According to MACE-MPA-0 (machine-learned potential), AlVHfC [P$\bar{3}$m1, No. 164] (P-3m1 order with 25% unlike pairs) has an energy difference ΔE with respect to the P$\bar{3}$m1 arrangement having 0% dissimilar-atom pairs of -6.324 meV atom⁻¹.
According to TPSS, HfTaAlC [P-6m2] (remark: doubtful: it includes the strain energy of another functional's geometry) has an energy difference ΔE with respect to the P$\bar{3}$m1 arrangement having 0% dissimilar-atom pairs of -25.76 meV atom⁻¹.